crystal  symmetry  case  method  remark  result  lab value
B12PbSn  P4/mmm, tetragonal  6 GPa  DFT (PBE)  doubtful  mean electron mass 0.26 electron masses  -
W3MoSi8  C2/m, monoclinic  -2.25% uniaxial deformation along [100]  DFT (PBE)  -  density of states within about 0.4 eV of the Fermi level 0.123 states/eV per atom  -
Mg3Na2P2S  P4/mmm  -  optB86b-vdW  doubtful: it includes the strain energy of another functional's geometry  energy of formation -0.65 eV per atom  -
Zn2SSe  P6_3mc, hexagonal  -  SevenNet-l3i5 (machine-learned potential)  -  energy of formation -0.75 eV per atom  -
MgLu2In  Fm-3m, cubic  -  DFT (PBEsol)  -  volume 23.8 Å³ per atom  -
TiCrC  P3m1, trigonal  in the TiWC lattice  DFT-LDA  -  theoretical band gap 0.00 eV  -
MgZnO2  P-4m2, tetragonal  (100) plane strained biaxially by +2.4%  RPBE  -  volume 13.0 Å³ per atom  -
Ag2PbAsI  P3m1, trigonal  -  DFT (PBEsol)  doubtful  mean electronic relative permittivity 18.60; long-wavelength refractive index (mean over directions) 4.313  -
Mg2SSe  P3m1, trigonal  -  PET-OMAD-S (machine-learned potential)  -  energy of formation -1.31 eV per atom  -
GeSe  -  sheet, ε = +6% along the shortest lattice translation, zero transverse strain  HSE06@PBE  -  ionization potential 4.97 eV  -
LaCrTeO6  P-31c, trigonal  +0.75% uniaxial deformation along [11-20]  DFT (PBEsol)  -  largest spin moment on one atom 2.688 μB; energy relative to the unstrained cell 0.330 meV/atom; uniaxial stress, positive in tension 1.148 GPa  -
ScYGa2N4  R3m, rhombohedral  -  DFT (PBE)  -  mean electron mass 0.32 electron masses  -
La2ScAlO6  R-3, rhombohedral  -  DFT (PBEsol)  -  mean electronic relative permittivity 4.978; long-wavelength refractive index (mean over directions) 2.231; birefringence (extraordinary less ordinary index) -0.071  -
In4AlGaTe6  -  sheet  HSE06@PBE  -  theoretical band gap 2.29 eV  -
Ni3Pd  P-6m2, hexagonal  -  EAM (force field)  -  shear modulus (Hill average) 55.05 GPa; Young's modulus (Hill average) 146.1 GPa; elastic constant C11 240.5 GPa; elastic constant C12 124.9 GPa; elastic constant C13 79.37 GPa; elastic constant C33 228.3 GPa  -
high quartz (SiO2)  -  +1.2% uniaxial deformation along [1-100]  PET-OMat-S (machine-learned potential)  -  energy relative to the unstrained cell 0.816 meV/atom; uniaxial stress, positive in tension 1.554 GPa  -
BiFe2AlO6  R3, rhombohedral  [1-100], [0001] shear strain component = +3.6%  HSE06 hybrid DFT  -  theoretical band gap 2.55 eV  -
Cu3Ag3Sn2  P4mm, tetragonal  10 GPa  DFT (PBE)  -  volume 15.9 Å³ per atom  -
Ta2S5  I4/mmm, tetragonal  -  DFT-LDA  -  energy of formation -0.58 eV per atom  -
Cd3SeTe2  I-4m2  -  DFT (PBEsol)  -  bulk modulus 45 GPa  -
LuMn4Al8  I4/mmm, tetragonal  4 GPa  DFT (PBEsol)  -  density of states within about 0.4 eV of the Fermi level 0.633 states/eV per atom  -
SeMoO6  P4/mmm  -  DFT (PBE)  -  energy of formation -0.83 eV per atom  -
Sb2O5  P2_1/c, monoclinic  -  r2SCAN meta-GGA  -  lattice constant a 9.794 Å; lattice constant b 4.848 Å; lattice constant c 7.208 Å; density 6.706 g/cm³; mean distance to the nearest neighbour 1.939 Å; β of the conventional cell 110.5 °  Sb2O5 (C2/c): density = 6.7 g/cm³
K2AuFeH6  P4/mmm  -  DFT (PBEsol)  without LO-TO splitting  top optical phonon 1595 cm⁻¹  -